First-principles data

formula; symmetry; theory; average volume per atom [Å^3/atom]
YPt2Zn3; Imm2; DFT-r2SCAN; 16.7